Simulation summary

At the PBEsol on HSE06 geometries level, K on Zn's site in wurtzite ZnO [P63mc] (charge 0, spin 1/2, about Cs symmetry, nucleus: Zn with 4 O at 1.93 to 2.04 Å, 2.04 Å from the atom with the most spin, mean of 2 alike) (remark: another electronic state than HSE06's) shows an eQV_zz/h (⁶⁷Zn) of 17.3 MHz and a spin density integrated over the atom's Voronoi cell of 0.008 electrons.